an isolated pair of neutral Mo and I atoms, lowest electronic state found, head-on collision, by centre-of-mass energy / scalar-relativistic r²SCAN (remark: not checked against measurements) / distance of closest approach (at 1000 eV) 0.710 Å / distance of closest approach (at 3000 eV) 0.509 Å
pair of neutral H and P atoms in vacuum, lowest electronic state found, head-on collision, by centre-of-mass energy / scalar-relativistic ωB97M-V (remark: not checked against measurements) / distance of closest approach (at 1 eV) 0.986 Å / distance of closest approach (at 3 eV) 0.927 Å / distance of closest approach (at 10 eV) 0.799 Å / distance of closest approach (at 30 eV) 0.626 Å / distance of closest approach (at 100 eV) 0.401 Å / distance of closest approach (at 300 eV) 0.228 Å
pair of neutral Ga and Ir atoms in vacuum, lowest electronic state found, head-on collision, by centre-of-mass energy / scalar-relativistic Hartree-Fock (remark: not checked against measurements) / distance of closest approach (at 300 eV) 0.893 Å / distance of closest approach (at 1000 eV) 0.665 Å / distance of closest approach (at 3000 eV) 0.4921 Å
pair of neutral K and Cd atoms in vacuum, lowest electronic state found, head-on collision, by centre-of-mass energy / scalar-relativistic ωB97M-V (remark: not checked against measurements) / distance of closest approach (at 1 eV) 2.592 Å / distance of closest approach (at 3 eV) 2.191 Å / distance of closest approach (at 10 eV) 1.749 Å / distance of closest approach (at 30 eV) 1.412 Å / distance of closest approach (at 100 eV) 1.082 Å / distance of closest approach (at 300 eV) 0.823 Å
pair of neutral Ga and Pd atoms in vacuum, lowest electronic state found, head-on collision, by centre-of-mass energy / scalar-relativistic PBE0 (remark: not checked against measurements) / distance of closest approach (at 1 eV) 1.771 Å / distance of closest approach (at 3 eV) 1.692 Å / distance of closest approach (at 10 eV) 1.536 Å / distance of closest approach (at 30 eV) 1.340 Å / distance of closest approach (at 100 eV) 1.096 Å / distance of closest approach (at 300 eV) 0.856 Å
pair of neutral Cu and Ag atoms in vacuum, lowest electronic state found, head-on collision, by centre-of-mass energy / scalar-relativistic Hartree-Fock (remark: not checked against measurements) / distance of closest approach (at 1 eV) 2.031 Å / distance of closest approach (at 3 eV) 1.854 Å / distance of closest approach (at 10 eV) 1.609 Å / distance of closest approach (at 30 eV) 1.365 Å / distance of closest approach (at 100 eV) 1.088 Å / distance of closest approach (at 300 eV) 0.843 Å
pair of neutral S and K atoms in vacuum, lowest electronic state found, head-on collision, by centre-of-mass energy / scalar-relativistic ωB97M-V (remark: not checked against measurements) / distance of closest approach (at 1000 eV) 0.4451 Å / distance of closest approach (at 3000 eV) 0.2851 Å
pair of neutral He and Sc atoms in vacuum, lowest electronic state found, head-on collision, by centre-of-mass energy / scalar-relativistic Hartree-Fock (remark: not checked against measurements) / distance of closest approach (at 1 eV) 1.869 Å / distance of closest approach (at 3 eV) 1.465 Å / distance of closest approach (at 10 eV) 1.143 Å / distance of closest approach (at 30 eV) 0.850 Å / distance of closest approach (at 100 eV) 0.555 Å / distance of closest approach (at 300 eV) 0.3677 Å
pair of neutral Ca and Pd atoms in vacuum, lowest electronic state found, head-on collision, by centre-of-mass energy / scalar-relativistic r²SCAN (remark: not checked against measurements) / distance of closest approach (at 1000 eV) 0.586 Å / distance of closest approach (at 3000 eV) 0.4004 Å
pair of neutral Br and Au atoms in vacuum, lowest electronic state found, head-on collision, by centre-of-mass energy / scalar-relativistic r²SCAN (remark: not checked against measurements) / distance of closest approach (at 1000 eV) 0.699 Å / distance of closest approach (at 3000 eV) 0.513 Å
pair of neutral Se and Cd atoms in vacuum, lowest electronic state found, head-on collision, by centre-of-mass energy / scalar-relativistic Hartree-Fock (remark: not checked against measurements) / distance of closest approach (at 1 eV) 2.118 Å / distance of closest approach (at 3 eV) 1.936 Å / distance of closest approach (at 10 eV) 1.673 Å / distance of closest approach (at 30 eV) 1.413 Å / distance of closest approach (at 100 eV) 1.132 Å / distance of closest approach (at 300 eV) 0.901 Å
pair of neutral Cr and Ga atoms in vacuum, lowest electronic state found, head-on collision, by centre-of-mass energy / scalar-relativistic Hartree-Fock (remark: not checked against measurements) / distance of closest approach (at 1000 eV) 0.530 Å / distance of closest approach (at 3000 eV) 0.3744 Å
pair of neutral He and Cs atoms in vacuum, lowest electronic state found, head-on collision, by centre-of-mass energy / scalar-relativistic Hartree-Fock (remark: not checked against measurements) / distance of closest approach (at 1 eV) 2.149 Å / distance of closest approach (at 3 eV) 1.799 Å / distance of closest approach (at 10 eV) 1.405 Å / distance of closest approach (at 30 eV) 1.041 Å / distance of closest approach (at 100 eV) 0.725 Å / distance of closest approach (at 300 eV) 0.4907 Å
an isolated pair of neutral Fe and Sb atoms, lowest electronic state found, head-on collision, by centre-of-mass energy / scalar-relativistic MP2 (remark: not checked against measurements) / distance of closest approach (at 1 eV) 1.953 Å / distance of closest approach (at 3 eV) 1.833 Å / distance of closest approach (at 10 eV) 1.636 Å / distance of closest approach (at 300 eV) 0.860 Å
pair of neutral B and W atoms in vacuum, lowest electronic state found, head-on collision, by centre-of-mass energy / scalar-relativistic r²SCAN (remark: not checked against measurements; lacks spin-orbit coupling, which matters here) / distance of closest approach (at 1 eV) 1.455 Å / distance of closest approach (at 3 eV) 1.387 Å / distance of closest approach (at 10 eV) 1.243 Å / distance of closest approach (at 30 eV) 1.050 Å / distance of closest approach (at 100 eV) 0.819 Å / distance of closest approach (at 300 eV) 0.613 Å
pair of neutral Sr and Mo atoms in vacuum, lowest electronic state found, head-on collision, by centre-of-mass energy / scalar-relativistic Hartree-Fock (remark: not checked against measurements) / distance of closest approach (at 1 eV) 2.783 Å / distance of closest approach (at 3 eV) 2.334 Å / distance of closest approach (at 10 eV) 1.826 Å / distance of closest approach (at 30 eV) 1.484 Å / distance of closest approach (at 100 eV) 1.172 Å / distance of closest approach (at 300 eV) 0.914 Å